First-principles data

crystal	symmetry	system	theory	remark	result
AgTe₂	Pa3̄	-	r²SCAN+rVV10	-	shear modulus G 17 GPa; Young's modulus (Y) 47 GPa
Mo₂VO₆(110) surface	P4₂/mnm	-	r²SCAN+rVV10	-	surface energy σ 1.19 J/m^2
AlHg₂AgS₄	I4̄2m	H interstitial defect (Hᵢ)	r²SCAN, against HSE06's band edges	-	formation energy of H_i⁺ at the VBM -0.11 eV
Cs₂AsTe₃(010) surface	P2₁/c	-	r²SCAN+rVV10	-	surface energy σ 0.29 J/m^2
TaBiO₄	Pbcn	-	r²SCAN+rVV10	-	formation energy -2.44 eV per atom
ordered Mg₀.₂₅Zn₀.₇₅O(010) surface	Cm	-	the study of adsorption in HSE06 (starting from r²SCAN's structures)	-	H₂O adsorption energy (HSE06) -1.41 eV
ScHf2B6	P6/mmm	-	DFT (r2SCAN)	-	theoretical energy band gap 0.00 eV
Ti₃SiO(130) surface	Cmcm	-	DFT (r2SCAN)	on (130), next to Ti	ΔE‡_diss(CH₄*, r²SCAN) 0.56 eV; dissociative adsorption barrier of gas-phase CH₄ (r2SCAN) 0.43 eV; CH₄ dissociated-state energy with the fragments next to each other (r2SCAN meta-GGA) -0.61 eV; DFT-r2SCAN transition-state energy for bond cleavage in CH₄ 0.43 eV
AlB2-type LuSi₂(101̄1) surface	-	-	DFT (r2SCAN)	on (10−11), N next to Lu, H to Lu and Si	ΔE‡_diss(NH₃*, r²SCAN) 1.40 eV; dissociative adsorption barrier of gas-phase NH₃ (r2SCAN) 0.42 eV; DFT-r2SCAN transition-state energy for bond cleavage in NH₃ 0.416 eV
gamma-Ca2SiO4	Pnma	-	DFT (r2SCAN)	-	hydrogenic donor ionization energy ED 209.0 meV; orbit radius of a donor electron in the hydrogenic model 4.83 Å; static permittivity εs in the screened Coulomb potential of a point charge 7.6
InHo₂Se	Cmcm	-	DFT (r2SCAN)	-	incompressibility 74 GPa
Gd3InTa12O36	Cm	-	hybrid DFT (HSE06)	-	theoretical energy band gap 4.78 eV
Hf₂ScN₃	P3̄m1	-	r²SCAN+rVV10	-	volume per atom 11.4 Å³ per atom
Al₃Cu₂Th	P6/mmm	H interstitial defect (Hᵢ)	DFT (r2SCAN)	-	binding energy Eb of one inserted H atom -0.16 eV; partial atomic volume of a single added H atom 2.2 Å³; H-induced change in net cell magnetic moment (one atom added) 0.00 Bohr magnetons
Pt2Bi3Sb	P21	(001) surface	r²SCAN+rVV10	-	surface energy σ 0.87 J/m^2
ordered Mg₀.₂₅Cd₀.₂₅Zn₀.₅Te	I4̄2m	-	G0W0 with spin-orbit coupling	-	theoretical energy band gap 2.36 eV